Calculated properties

According to PBEsol, a (100) film of Au6AgIn2 (about 9 Å thick) has a density of states within about 0.2 eV of the Fermi level of 0.350 states/eV per atom. According to MS1, the (110) face of indium monoantimonide-IV in #63 (4.3 Å thick layer) (remark: doubtful: the cells may differ in a second way, such as a distortion that only some of them made, so their differences needn't come from the stated change) has a density of states within about 0.2 eV of the Fermi level of 0.506 states/eV per atom. At the r2SCAN level, rutile-type tungsten(IV) oxide (remark: doubtful) shows a density of states within about 0.2 eV of the Fermi level of 0.247 states/eV per atom. At the PBEsol level, PtNi<sub>2</sub>Si<sub>4</sub> in #166 shows a density of states within about 0.2 eV of the Fermi level of 0.272 states/eV per atom, a shear modulus (Hill average) of 69.24 GPa, a Young's modulus (Hill average) of 184.1 GPa, an elastic constant C11 of 255.1 GPa, an elastic constant C12 of 176.3 GPa and an elastic constant C13 of 93.09 GPa. According to PBEsol, the (010) surface of W4Ni3 in Cm (4.0 Å film) (remark: doubtful: the cell's symmetry or starting geometry may have kept it from a lower structure) has a density of states within about 0.2 eV of the Fermi level of 1.303 states/eV per atom. According to HISS, the (110) face of HfAlC<sub>2</sub> in #123 (9.0 Å thick layer) (remark: doubtful) has a density of states within about 0.2 eV of the Fermi level of 0.433 states/eV per atom. According to r2SCAN+SOC, the (001) face of Mg<sub>5</sub>Rh<sub>6</sub>Cu in #71 (13.0 Å thick layer) has a density of states within about 0.2 eV of the Fermi level of 0.987 states/eV per atom. At the r2SCAN level, the (001) face of BaPdIn in #198 (10.7 Å thick layer) shows a density of states within about 0.2 eV of the Fermi level of 0.607 states/eV per atom. According to HSE06, a (110)-oriented slab of ordered SrMg<sub>0.5</sub>Zn<sub>0.5</sub> (roughly 8 Å in thickness, outermost Mg sites occupied by Ga) (remark: doubtful) has a density of states within about 0.2 eV of the Fermi level of 0.749 states/eV per atom. At the HSE06 level, Nb<sub>4</sub>Mn<sub>5</sub>Al in #123 shows a density of states within about 0.2 eV of the Fermi level of 0.309 states/eV per atom, a spin polarisation near the Fermi level of -16.31 % and a largest spin moment on one atom of 3.428 μB. According to PBEsol, the (010) face of Sc<sub>5</sub>ZrRh<sub>6</sub> in #65 (20.2 Å thick layer) has a density of states within about 0.2 eV of the Fermi level of 0.577 states/eV per atom. According to HSE06, the (110) surface of MoPtPdNi in P4mm (7.7 Å film) has a density of states within about 0.2 eV of the Fermi level of 0.630 states/eV per atom. According to r2SCAN, a (100) film of Nb2Au (about 8 Å thick) (remark: doubtful: the average over energy may be far from the value at the Fermi level itself, and can even change the other way) has a density of states within about 0.2 eV of the Fermi level of 0.690 states/eV per atom. At the HSEsol level, the (100) surface of Pd8Au in I4/mmm (12.4 Å film) (remark: doubtful) shows a density of states within about 0.2 eV of the Fermi level of 1.194 states/eV per atom. At the HISS+SOC level, the (110) face of PdAu<sub>2</sub>Sn<sub>2</sub>Sb<sub>2</sub> in #12 (11.8 Å thick layer) shows a density of states within about 0.2 eV of the Fermi level of 0.289 states/eV per atom. At the PBEsol level, the (110) surface of HfZrTi2N4 in P4mm (4.4 Å film) shows a density of states within about 0.2 eV of the Fermi level of 0.484 states/eV per atom.